Calculated properties

a shorted capacitor of polar (Pca21) Hf0.5Zr0.5O2 (001) between Mo(110) electrodes, 8 cation planes thick, ordered alloy, bcc Mo strained to fit the film, abrupt single-domain model, polarization counted from cubic fluorite, polarized from bottom to top, with one added O atom between cation planes 5 and 6 from the bottom, one per 79 Å², neutral cell / RPBE on r2SCAN+rVV10 geometries (remark: not checked against measurements; the added atom left the layer that it was put in; the defect may be spread over several sites; includes a change in the film far from the defect) / uncorrected formation energy of the extra O referenced to O2 at 0 K -3.17 eV
a shorted capacitor of polar (Pca21) Hf0.5Zr0.5O2 (001) between Ti-ended TiN(111) electrodes, 8 cation planes thick, ordered alloy, rock-salt TiN strained to fit the film, abrupt single-domain model, polarization counted from cubic fluorite, polarized from bottom to top, with one added O atom between cation planes 1 and 2 from the bottom, one per 79 Å², neutral cell / r2SCAN+rVV10 (remark: not checked against measurements; the film became distorted at an interface) / uncorrected formation energy of the extra O referenced to O2 at 0 K -2.72 eV / electrons transferred from defect to bottom-electrode atoms (Bader) -0.02 / Bader electron transfer from the defect to the top electrode atoms -0.04 / Bader charge of the added O -1.25 e